Computed values

ZrSrN2 (No. 122), at 6 GPa by PBEsol → theoretical energy band gap 2.15 eV
Au2PdMg4 (No. 166) by r²SCAN+SOC → theoretical energy band gap 0.00 eV
Ge2Sb2Se5 (No. 8) by HSEsol → theoretical energy band gap 0.18 eV
C4H4TlI3N2 (No. 2) by rVV10 → theoretical energy band gap 1.40 eV
Sn8AuPdLa4 (No. 8) by PBEsol → theoretical energy band gap 0.00 eV
GaPtW4S8 (No. 216) by HSE12s → theoretical energy band gap 0.00 eV
Pd2B (No. 140) by LDA → theoretical energy band gap 0.00 eV
SnPdS2Te (No. 12) by rev-vdW-DF2 → theoretical energy band gap 0.69 eV